{"formula": "InGaZnO4 (amorphous, low density, 5.24 g/cm³)", "case": "O atom (bonded to 1 Ga and 2 Zn; 2.43 Å from the defect) at an O vacancy (charge +2; the missing O was bonded to 2 Ga and 1 Zn; nearest metals Ga at 1.8 Å, Ga at 2.0 Å, Zn at 2.3 Å, Zn at 3.0 Å and Zn at 3.7 Å)", "xc": "r2SCAN", "remark": "not checked against measurements; a learned potential made the glass; includes a lasting rearrangement of the glass; without the cell's charged background, about 0.2 eV higher per unit of positive charge; with the core hole its sign may differ", "initial-state contribution to the O 1s binding energy shift from the average over O atoms in the defect-free film [eV]": -0.02, "change in the atom's initial-state O 1s binding energy on introducing the defect [eV]": 0.22}
{"formula": "Al/Co-terminated CoAl(110) with adsorbed CH3C(N)NC", "xc": "r²SCAN+rVV10//rev-vdW-DF2", "remark": "the same calculation in rev-vdW-DF2 missed its lab check; the energy of spin polarization is rev-vdW-DF2's; the program warned about an electronic state; the slab's lower magnetic state isn't used", "formation energy relative to CH4(g), NH3(g) and H2(g) [eV]": 3.71}
{"formula": "4H-SiC", "case": "platinum replacing silicon (Pt_Si), 4H structure, defect on Si_h with net charge -1 and 3 unpaired electrons, carrier scattering not included, 1e20 defects per cm³, mean over crystal directions", "xc": "HSE06 (partly with r²SCAN force constants) + T-matrix and Boltzmann transport", "remark": "the same calculation in r2SCAN missed its lab check on dopants that give free carriers; the defect's scattering is probably a little low; leaves out scattering by the defect's spin or reorientation; from a small supercell, whose images affect the defect strongly", "phonon thermal conductivity at 300 K with mean free paths limited to 20 nm by boundary scattering [W/m-K]": 26.0, "phonon thermal conductivity at 300 K with mean free paths limited to 100 nm by boundary scattering [W/m-K]": 56.5, "phonon thermal conductivity at 300 K with mean free paths limited to 1000 nm by boundary scattering [W/m-K]": 89.1}
{"formula": "gas-phase dipolar dissociation e⁻ + GeF4(NH3) → GeF4⁻ + NH3⁺ + e⁻", "xc": "r²SCAN-D4//ωB97X-D3(BJ)", "remark": "not checked against measurements", "reaction threshold energy from thermochemistry at 0 K [eV]": 9.15}
{"formula": "6-cation-layer unsupported (001) slab of anatase TiO2 (space group I41/amd)", "case": "1:1 replacement of oxygen by NH, 3 per side in a 57 Å² (2×2) cell", "xc": "r²SCAN+rVV10", "remark": "the same calculation in HSE06 missed its lab check; sensitive to the arrangement of H; the k-mesh can miss a band edge", "E_vac − E_VBM(bulk) averaged over both surfaces [eV]": 6.80}
{"formula": "cubic Laves phase LaAl2", "xc": "PBEsol", "remark": "not checked against measurements", "Sharvin conductance per unit area through the (001) plane [×10¹⁵ S/m²]": 0.482, "Sharvin conductance per unit area through the (110) plane [×10¹⁵ S/m²]": 0.472, "Sharvin conductance per unit area through the (111) plane [×10¹⁵ S/m²]": 0.482, "average Sharvin conductance per unit area over all plane orientations [×10¹⁵ S/m²]": 0.480}
{"formula": "reaction CF2ClCF2Cl(g) → CF2ClCFCl(g) + F(g)", "case": "parent molecule: 1,2-dichlorotetrafluoroethane", "xc": "B2GP-PLYP-D3(BJ)//ωB97X-D3(BJ)", "remark": "not checked against measurements", "bond dissociation energy D_0 [eV]": 4.81}
{"formula": "reaction Ru(EtCp)* → Ru* + (EtCp)* on Ru(10-15)", "xc": "harmonic transition-state theory on RPBE//rev-vdW-DF2", "log10(k_1/s⁻¹), forward step, T = 200 °C": -0.2, "log10(k_1/s⁻¹), forward step, T = 300 °C": 2.1, "log10(k_1/s⁻¹), forward step, T = 400 °C": 3.7, "log10 of the backward rate constant in site⁻¹ s⁻¹ at 300 °C and unit coverages": 4.9}
{"formula": "Cu", "sg": "Fm-3m", "case": "substitutional molybdenum (Mo_Cu)", "xc": "RPBE + defect scattering theory", "residual resistivity increase per at.% of defects, dilute limit [μΩ cm per at.%]": 18.3}
{"formula": "gas-phase reaction P(OiPr)3 → PH(OiPr)2 + Me2CO", "xc": "transition-state theory on r²SCAN-D4//PBE0-D3(BJ)", "remark": "not checked against measurements", "log10 of the HPL rate constant k∞ in s⁻¹ at 200 °C": -12.6, "log10 of the HPL rate constant k∞ in s⁻¹ at 300 °C": -8.0, "log10 of the HPL rate constant k∞ in s⁻¹ at 400 °C": -4.8}
{"formula": "the reaction CH3C(CH3)OH* → CH3C(CH3)O* + H* on Rh(111)", "xc": "rev-vdW-DF2", "remark": "this method missed its lab check", "transition-state energy relative to the adsorbed reactant [eV]": 0.70}
{"formula": "gas-phase dissociative ionization e⁻ + HfCl(OMe)2 → Hf(OMe)2⁺ + Cl + 2 e⁻", "xc": "CCSD(T)//ωB97X-D3(BJ)", "remark": "not checked against measurements", "reaction threshold energy from thermochemistry at 0 K [eV]": 11.31}
{"formula": "Si-I", "case": "defect pair of substitutional gallium and substitutional boron (Ga_Si–B_Si), charge -1, spin 1/2, about C3v symmetry, nucleus: Si with 4 Si at 2.36 to 2.37 Å, 6.08 Å from the atom with the most spin, mean of 3 alike", "xc": "PBEsol on HSE06 geometries", "remark": "probably depends on the cell's size", "∫(ρ↑ − ρ↓) dV over the atom's Voronoi cell [electrons]": 0.017}
{"formula": "gas-phase dissociative electron attachment e⁻ + SiF2(OEt) → SiF(OEt) + F⁻", "xc": "PBE0-D3(BJ)//ωB97X-D3(BJ)", "remark": "not checked against measurements", "reaction threshold energy from thermochemistry at 0 K [eV]": 1.29}
{"formula": "Ga2O3 (amorphous)", "case": "Ga atom (bonded to 4 O; 3.74 Å from the defect) at an O vacancy (charge 0; the missing O was bonded to 3 Ga; nearest metals Ga at 1.3 Å, Ga at 1.7 Å, Ga at 2.4 Å, Ga at 3.3 Å and Ga at 3.7 Å)", "xc": "HSE06 on r²SCAN geometries", "remark": "such values missed their lab check; a learned potential made the glass; the sign means little, as η is near 1", "⁷¹Ga QCC (C_Q) [MHz]": -21.8}
{"formula": "3C-SiC (F-43m) with As on 3.12% of the Si sites (1.5×10²¹ cm⁻³)", "case": "periodic array of neutral dopants, at the undoped r2SCAN lattice, no spin-orbit coupling", "xc": "LAK on r²SCAN geometries", "remark": "the same calculation in HSE06 missed its lab check", "theoretical ΔE_g (undoped host, same electron density, jellium background) [eV]": -0.051, "optical effective mass of the undoped host with the same number of electrons added in a jellium background [mₑ]": 0.377, "unscreened free-carrier plasma energy of the undoped crystal with as many electrons and a uniform neutralising background [eV]": 2.35}
{"formula": "NbH3 surface species on a NbSi2(10-12) slab with silicon termination", "xc": "RPBE//rev-vdW-DF2", "remark": "the same calculation in rev-vdW-DF2 missed its lab check; the surface itself rearranges", "formation energy with respect to solid Nb and gas-phase H2 [eV]": -0.29}
{"formula": "zinc blende InP", "case": "beryllium replacing indium (Be_In), q = -1, no scattering by free electrons or holes", "xc": "r²SCAN + T-matrix and Boltzmann transport", "remark": "this method missed its lab check on dopants that give free carriers; the defect's scattering is probably a little low", "phonon thermal conductivity at 300 K and a defect density of 1 × 10¹⁷ cm⁻³ [W/m-K]": 64.1, "lattice thermal conductivity at 300 K for a defect concentration of 1 × 10¹⁸ cm⁻³ [W/m-K]": 63.0, "κ_L at 300 K with 1 × 10¹⁹ defects/cm³ [W/m-K]": 54.8, "lattice contribution to the thermal conductivity at 300 K with 1 × 10²⁰ defects per cm³ [W/m-K]": 30.1, "phonon thermal conductivity at 300 K and a defect density of 1 × 10²¹ cm⁻³ [W/m-K]": 11.8}
{"formula": "gaseous Re(O)Me⁻", "case": "quartet, anion of: methyloxorhenium", "xc": "ωB97X-D3(BJ)", "remark": "a ground state's spin is unsure", "ZPE [eV]": 0.997, "lowest harmonic vibrational frequency [1/cm]": 147, "maximum harmonic wavenumber ν̃_max [1/cm]": 3072}
{"formula": "one yttrium atom on an unsupported 1T-phase PtS2 monolayer with one sulfur vacancy on the upper side", "xc": "HSE06+rVV10 on r²SCAN+rVV10 geometries", "remark": "the same calculation in r2SCAN+rVV10 missed its lab check", "binding energy at the global-minimum site with respect to the free atom, positive if bound [eV]": 6.80, "E_TS (through-sheet penetration, free atom = 0) [eV]": -4.64, "energy of the most strongly bound site measured from the adatom state on the pristine sheet [eV]": -1.81, "transition-state energy for passing through the sheet, relative to an adatom on the pristine sheet [eV]": 0.35}
{"formula": "gaseous XeF3", "case": "name: xenon trifluoride", "xc": "ωB97M-V//ωB97X-D3(BJ)", "remark": "spin-contaminated", "cation relaxation energy (E_relaxed − E_neutral geometry) [eV]": -1.67}
{"formula": "electron-induced heterolytic cleavage GeS2 → GeS⁺ + S⁻ in the gas phase", "xc": "PBE0-D3(BJ)//ωB97X-D3(BJ)", "remark": "not checked against measurements", "reaction threshold energy from thermochemistry at 0 K [eV]": 10.59}
{"formula": "α-quartz SiO2", "case": "defect pair of magnesium replacing silicon and boron replacing silicon (Mg_Si–B_Si), charge -1, C1 symmetry, local vibrational mode: the 4th highest of 4, in a phonon gap", "xc": "r2SCAN", "remark": "may lie within the host's longitudinal optical band", "modal KE fraction (nearby Si, higher value of 2)": 0.28, "kinetic energy distribution (KED) fraction for the more strongly contributing of 2 O atoms located 1.36 Å from the defect B": 0.23, "fractional contribution of the defect's boron atom to the kinetic energy of the mode": 0.16, "mode kinetic energy fraction on the smaller contributor of 2 nearby Si atoms": 0.12, "KE(O)/KE(mode) for O at 1.36 Å from defect B (lower ratio of 2 such atoms)": 0.09}
{"formula": "tetragonal (P42/nmc) Hf0.5Zr0.5O2 with Y on 3.12% of the cation sites, Ga on 3.12% of the cation sites and compensating vacancies on 1.56% of the O sites", "case": "stress-free, one quasi-random Hf15Zr15YGaO63 cell", "xc": "r²SCAN+rVV10", "cell volume per cation [Å^3]": 33.40}